Calculated properties

We ran r2SCAN+U, with HSE06's ε∞ on Be3FeO4 (P-43m) and found that its top of the phonon spectrum at Γ with the LO–TO correction applied is 954 cm⁻¹ and its wavenumber span over which the real part of the dielectric function ε$_{1}$ is negative, within 770 to 1250 cm⁻¹ is 173 cm⁻¹.
We ran r2SCAN+U, with HSE06's ε∞ on VFeO$_{4}$ (P$\bar{1}$, No. 2) and found that its top of the phonon spectrum at Γ with the LO–TO correction applied is 892 cm⁻¹ and its birefringence in the static limit is 1.88.
When Mn4Sb2S7 (P-1) is calculated with r2SCAN+rVV10, with PBEsol+U's ε∞, the top of the phonon spectrum at Γ with the LO–TO correction applied is 320 cm⁻¹ and the refractive index for light polarised along the slowest principal axis is 3.69.
We ran r2SCAN+U, with HSE06's ε∞ on Na2CuZrO4 (C2/m) and found that its top of the phonon spectrum at Γ with the LO–TO correction applied is 644 cm⁻¹ and its birefringence in the static limit is 1.85.
When NbTi$_{6}$Gd$_{9}$O$_{28}$ (R$\bar{3}$m, No. 166) is calculated with r2SCAN, with HSE06's ε∞, the top of the phonon spectrum at Γ with the LO–TO correction applied is 796 cm⁻¹ and the refractive index for light polarised along the slowest principal axis is 2.22.
When WSi$_{2}$O$_{6}$ (C2/c, No. 15) is calculated with r2SCAN+U, with HSE06's ε∞, the top of the phonon spectrum at Γ with the LO–TO correction applied is 1217 cm⁻¹ and the birefringence in the static limit is 0.48.
We ran r2SCAN, with PBEsol's ε∞ on NbGd$_{3}$O$_{7}$ (Ama2, No. 40) and found that its top of the phonon spectrum at Γ with the LO–TO correction applied is 837 cm⁻¹ and its refractive index for light polarised along the slowest principal axis is 2.30.
We ran r2SCAN+U, with HSE06's ε∞ on Ti$_{2}$Cu$_{3}$Na$_{6}$GeO$_{12}$ (C2/m, No. 12) and found that its top of the phonon spectrum at Γ with the LO–TO correction applied is 678 cm⁻¹ and its birefringence in the static limit is 2.81.
When Ti$_{5}$Cr$_{4}$GeO$_{18}$ (P1, No. 1) is calculated with r2SCAN, with HSE06's ε∞, the top of the phonon spectrum at Γ with the LO–TO correction applied is 857 cm⁻¹ and the birefringence in the static limit is 2.42.
We ran r2SCAN+U, with PBEsol+U's ε∞ on V$_{3}$CrSr$_{4}$O$_{12}$ (Cmmm, No. 65) and found that its top of the phonon spectrum at Γ with the LO–TO correction applied is 775 cm⁻¹ and its refractive index for light polarised along the slowest principal axis is 3.58.
We ran r2SCAN+U, with HSE06's ε∞ on CrTaO4 (Cmmm) and found that its top of the phonon spectrum at Γ with the LO–TO correction applied is 840 cm⁻¹ and its birefringence in the static limit is 8.90.
We ran r2SCAN+U, with HSE06's ε∞ on Na2MgMnF6 (R3) and found that its top of the phonon spectrum at Γ with the LO–TO correction applied is 550 cm⁻¹ and its inverse effective dielectric constant (1/ε$_{∞}$ − 1/ε_0) is 0.351.
When TaTi$_{2}$Gd$_{5}$O$_{14}$ (P1, No. 1) is calculated with r2SCAN, with HSE06's ε∞, the top of the phonon spectrum at Γ with the LO–TO correction applied is 827 cm⁻¹ and the refractive index for light polarised along the slowest principal axis is 2.13.
When La2NiO4 (P42/ncm) is calculated with r2SCAN+U, with HSE06's ε∞, the top of the phonon spectrum at Γ with the LO–TO correction applied is 687 cm⁻¹ and the refractive index for light polarised along the slowest principal axis is 2.19.
We ran r2SCAN+U, with HSE06's ε∞ on SnTi$_{2}$Cu$_{2}$O$_{8}$ (C2/m, No. 12) and found that its top of the phonon spectrum at Γ with the LO–TO correction applied is 747 cm⁻¹ and its birefringence in the static limit is 2.54.
We ran r2SCAN+U, with HSE06's ε∞ on CuTiO3 (Cc) and found that its top of the phonon spectrum at Γ with the LO–TO correction applied is 812 cm⁻¹ and its birefringence in the static limit is 1.20.
When güggenite (MgCu$_{2}$O$_{3}$) is calculated with r2SCAN+U+rVV10, with HSE06's ε∞, the top of the phonon spectrum at Γ with the LO–TO correction applied is 659 cm⁻¹ and the total width Δω of the hyperbolic spectral ranges is 266 cm⁻¹.
When W$_{3}$Gd$_{2}$O$_{12}$ (Pbcn, No. 60) is calculated with r2SCAN, with HSE06's ε∞, the top of the phonon spectrum at Γ with the LO–TO correction applied is 1013 cm⁻¹.
When Na$_{3}$CaFe$_{2}$P$_{3}$O$_{12}$ (C2/c, No. 15) is calculated with r2SCAN+U, with HSE06's ε∞, the top of the phonon spectrum at Γ with the LO–TO correction applied is 1171 cm⁻¹ and the inverse effective dielectric constant (1/ε$_{∞}$ − 1/ε_0) is 0.281.
We ran r2SCAN, with HSE06's ε∞ on CuMo2O7 (C2) and found that its top of the phonon spectrum at Γ with the LO–TO correction applied is 996 cm⁻¹ and its refractive index for light polarised along the slowest principal axis is 2.33.
We ran r2SCAN, with HSE06's ε∞ on K3Bi3Ti4V2O18 (P2) and found that its top of the phonon spectrum at Γ with the LO–TO correction applied is 944 cm⁻¹.
We ran r2SCAN+U, with HSE06's ε∞ on TiNiCu$_{2}$O$_{4}$ (C2/m, No. 12) and found that its top of the phonon spectrum at Γ with the LO–TO correction applied is 758 cm⁻¹ and its birefringence in the static limit is 4.39.
When VNbO$_{4}$ (I4$_{1}$md, No. 109) is calculated with r2SCAN, with HSE06's ε∞, the top of the phonon spectrum at Γ with the LO–TO correction applied is 856 cm⁻¹ and the refractive index for light polarised along the slowest principal axis is 2.41.
We ran r2SCAN+U, with HSE06's ε∞ on NbFeO$_{4}$ (P$\bar{4}$2$_{1}$m, No. 113) and found that its top of the phonon spectrum at Γ with the LO–TO correction applied is 829 cm⁻¹.
We ran r2SCAN+U, with HSE06's ε∞ on Na$_{4}$SrFe$_{3}$P$_{4}$O$_{16}$ (Pm, No. 6) and found that its top of the phonon spectrum at Γ with the LO–TO correction applied is 1223 cm⁻¹ and its inverse effective dielectric constant (1/ε$_{∞}$ − 1/ε_0) is 0.292.
When AlCr2V3O12 (C2/m) is calculated with r2SCAN+U, with HSE06's ε∞, the top of the phonon spectrum at Γ with the LO–TO correction applied is 1008 cm⁻¹ and the birefringence in the static limit is 4.63.
When V$_{3}$CrCa$_{4}$O$_{12}$ (P$\bar{1}$, No. 2) is calculated with r2SCAN+U, with HSE06's ε∞, the top of the phonon spectrum at Γ with the LO–TO correction applied is 818 cm⁻¹ and the refractive index for light polarised along the slowest principal axis is 2.50.
When WV$_{2}$O$_{6}$ (P4$_{2}$/mnm, No. 136) is calculated with r2SCAN+U, with HSE06's ε∞, the top of the phonon spectrum at Γ with the LO–TO correction applied is 843 cm⁻¹ and the refractive index for light polarised along the slowest principal axis is 2.49.
When NiAs$_{2}$O$_{4}$ (P4$_{2}$/mbc, No. 135) is calculated with r2SCAN+U, with HSE06's ε∞, the top of the phonon spectrum at Γ with the LO–TO correction applied is 826 cm⁻¹ and the birefringence in the static limit is 0.75.
We ran r2SCAN, with HSE06's ε∞ on AlInMnS$_{4}$ (I$\bar{4}$, No. 82) and found that its top of the phonon spectrum at Γ with the LO–TO correction applied is 464 cm⁻¹ and its refractive index for light polarised along the slowest principal axis is 2.22.
We ran r2SCAN, with HSE06's ε∞ on W$_{3}$Gd$_{3}$LiSiO$_{16}$ (P$\bar{4}$, No. 81) and found that its top of the phonon spectrum at Γ with the LO–TO correction applied is 943 cm⁻¹.
We ran r2SCAN+U, with PBEsol+U's ε∞ on Rh$_{3}$FeO$_{6}$ (R3, No. 146) and found that its top of the phonon spectrum at Γ with the LO–TO correction applied is 630 cm⁻¹.